DFT results

Formula, Symmetry, Case, Method, Remark, Result
Al1 Os1, No. 221, vanadium-for-Os substitution, optB86b-vdW on r2SCAN geometries, not checked against measurements, heat of solution of vanadium (references: bulk V and bulk Os) 0.42 eV
Ni3Si, Pm-3m, Hf on Si's site, r2SCAN meta-GGA, not checked against measurements, heat of solution of hafnium (references: bulk Hf and bulk Si) 0.53 eV
Ti2AlN, P63/mmc, "interstitial C, most stable site, C takes a site of N and pushes that atom out, C next to 6 Ti, host N displaced off the lattice sites, C taken from CH4 with release of H2", PBEsol on rescaled r2SCAN geometries, "not checked against measurements; the lowest interstitial has a host atom off its site, which may take a high barrier to reach; in the undisturbed crystal it would dissolve less, bind to vacancies more strongly and perhaps move faster", heat of solution without zero-point correction 1.93 eV; ΔE_sol (with r2SCAN ZPE correction) 1.40 eV
N3 Nb4, No. 139, "bound B–vacancy pair, with the vacancy on the N site,, most stable of the inequivalent N sites, B next to 6 Nb, N vacancy formation counted, references α-rhombohedral B and pure N", PBEsol on rescaled r2SCAN geometries, not checked against measurements; a site further from the vacancy may bind it more, heat of solution without zero-point correction 1.78 eV
RhSi, Pnma, "Al on Si's site, rich limits set by the pure elements or spontaneous vacancies, ignoring other compounds", optB86b-vdW on r2SCAN geometries, not checked against measurements, heat of solution of bulk aluminum at the Rh-rich limit -1.44 eV; heat of solution of bulk aluminum at the Si-rich limit 0.13 eV
Mo1 P1, No. 187, "Pd-for-Mo substitution (Pd_{Mo}), rich limits from the elemental reference phases or the onset of spontaneous vacancy formation, neglecting secondary compound phases", RPBE on r2SCAN geometries, not checked against measurements, heat of solution of bulk palladium at the Mo-rich limit 1.65 eV; heat of solution of bulk palladium at the P-rich limit 0.39 eV
N1 V2, No. 162, "Na-for-vanadium substitution (Na_{V}), rich limits from the elemental reference phases or the onset of spontaneous vacancy formation, neglecting secondary compound phases", optB86b-vdW on r2SCAN geometries, not checked against measurements, heat of solution of bulk sodium at the V-rich limit 3.48 eV; heat of solution of bulk sodium at the N-rich limit 1.83 eV
N1 W1, No. 221, "Cd-for-W substitution (Cd_{W}), rich limits from the elemental reference phases or the onset of spontaneous vacancy formation, neglecting secondary compound phases", PBEsol on r2SCAN geometries, not checked against measurements, heat of solution of bulk cadmium at the W-rich limit 4.35 eV; heat of solution of bulk cadmium at the N-rich limit 3.26 eV
PtAl2, Fm-3m, "Ag on Pt's site, rich limits set by the pure elements or spontaneous vacancies, ignoring other compounds", optB86b-vdW on r2SCAN geometries, not checked against measurements, heat of solution of bulk silver at the Pt-rich limit 2.51 eV; heat of solution of bulk silver at the Al-rich limit -0.14 eV
Al3 Ti1, No. 139, "Cr-for-Al substitution (Cr_{Al}), energetically preferred site among the inequivalent ones", RPBE on r2SCAN geometries, not checked against measurements, heat of solution of chromium (references: bulk Cr and bulk Al) 1.32 eV
TiSi, Pnma, Mn on Si's site, optB86b-vdW on r2SCAN geometries, not checked against measurements, heat of solution of manganese (references: bulk Mn and bulk Si) 1.91 eV
an extra Ga atom in amorphous Y2O3, -, "charge +1, Fermi level at mid-gap, mean over cells' lowest sites", r2SCAN meta-GGA, not checked against measurements; a learned potential made the glass; the glass settled further in some cells, solution energy with respect to elemental bulk Ga 0.13 eV; formation energy with μ_Ga set to the energy of an isolated Ga atom -2.71 eV